DFT results

rhombohedral Hf3W2(PO4)6 (R3) was studied in r2SCAN+U, where its computed band gap equals 2.93 eV.